Calculated properties

Calculations on an O atom (bonded to 4 Zn; 2.91 Å from the defect) at an O vacancy holding one H (charge -1; as H on metal; the missing O was bonded to 4 Zn; nearest metals Zn at 1.6 Å, Zn at 1.7 Å, Zn at 1.7 Å, Zn at 2.2 Å and Zn at 3.5 Å) in a-Ga-Zn-O (cation ratio Ga:Zn = 1:5) with r2SCAN (remark: not checked against measurements; a learned potential made the glass; metals trap two of the electrons, and in HSE06 such forms are almost never as stable as charge +1; without the cell's charged background, about 0.2 eV higher per unit of positive charge; with the core hole its sign may differ) yield an initial-state O 1s core-level binding energy shift relative to the O average in the defect-free film of 0.27 eV and an initial-state O 1s core-level shift (CLS) from the same atom's binding energy in the pristine structure of 0.10 eV. Calculations on monoclinic Hf₀.₅Zr₀.₅O₂ (P21/c) alloyed with Ga and P at 9.38% and 9.38% of the metal sites, respectively (fully relaxed, single Hf₁₃Zr₁₃Ga₃P₃O₆₄ SQS) with r2SCAN+rVV10 yield a Ga effective coordination number of 5.1, a mean bond distance of Ga to its bonded neighbours of 1.970 angstrom, a Hf effective coordination number of 6.3, a mean bond distance of Hf to its bonded neighbours of 2.106 angstrom, a Zr effective coordination number of 6.4 and a mean bond distance of Zr to its bonded neighbours of 2.126 angstrom. With PBE0-D3(BJ) on r2SCAN+rVV10 geometries, we obtain for the reaction Si-O + NH3 → Si-NH2 + H-O of one molecule with one Si-O bond in amorphous HfSiO4 (at one 1.62 Å bond picked as typical, with the attacked Si bonded to 4 O, and the leaving O to 2 Si at an angle of 133° to the bond) (remark: the same calculation in r2SCAN+rVV10 missed its lab check on reaction energies; a learned potential made the glass; other bonds change too; the search is unsure in glasses with a metal; the search may have missed a lower form) an energy change on reaction, starting from the free gas and the gas-free glass (negative when favoured) of -0.55 eV. Calculations on potassium metatantalate (Pm-3m) (cubic perovskite, ideal tensile test along [100], cell free to relax under zero stress in the other components) with RPBE (remark: past the first instability in r2SCAN) yield a true axial stress σ_t under 1% tensile strain of 3.43 GPa, a true axial stress σ_t under 2.5% tensile strain of 7.91 GPa, a true axial stress σ_t under 5% tensile strain of 13.9 GPa, a true axial stress σ_t under 7.5% tensile strain of 18.4 GPa, a true axial stress σ_t under 10% tensile strain of 21.6 GPa and a true axial stress σ_t under 12.5% tensile strain of 23.9 GPa. Calculations on Ga(CH₃)₂(OH) + H₂O → Ga(CH₃)(OH)₂ + CH₄ (gas-phase protonolysis) with ωB97M-V//ωB97X-D3(BJ) (remark: this method missed its lab check on activation energies) yield an enthalpic barrier at 298 K from infinitely separated reactants along the singlet reaction path of 54.5 kJ mol⁻¹. Calculations on gaseous AlH(OtBu) (name: (tert-butoxo)hydridoaluminium) with binary-encounter-Bethe (BEB) theory on G0W0 levels//ωB97X-D3(BJ) (remark: not checked against measurements) yield a total EI cross section (50 eV) of 16.2 Å², a total EI cross section (70 eV) of 17.0 Å², a total EI cross section (100 eV) of 16.4 Å², a total EI cross section (200 eV) of 12.9 Å², a total EI cross section (500 eV) of 7.47 Å² and a total EI cross section (1000 eV) of 4.51 Å². With ωB97M-V/SMD//B3LYP-D4, we obtain for the first transition state in the aqueous oxidation of the Si-P bond of SiH2(OH)-PH2 (a cluster model of phosphorus-doped silicon) by H2O2 with HF (3 further explicit waters, etchant at 1 mol/L, its parts already together, multistep oxidation; at this point: Si-O forms and 2 H transfers) a Wiberg bond index of the Si–P bond to the leaving group of 0.96, a partial charge on the central Si from IAO population analysis of 0.97 e, a leaving P atom charge (IAO) of -0.17 e and a Wiberg index of the developing Si···O bond of 0.36. Calculations on Si–Si bond scission in SiHF₂-SiH₃ (Si cluster model) by aqueous F⁻ in the presence of NH₄⁺ (microsolvated by 3 additional H2O, c(preassociated etchant) = 1 mol/L, associative path) with ωB97M-V/SMD//B3LYP-D4 (remark: this method missed its lab check; the change with temperature is unreliable) yield an overall free-energy barrier ΔG‡ (80 °C, largest climb from the reactants or any earlier minimum, even an off-pathway one) of 72.5 kJ mol⁻¹ and a base-10 logarithm of the per-bond Eyring rate in s⁻¹ at 80 °C and a pre-associated etchant concentration of 1 mol L⁻¹ of 2.1.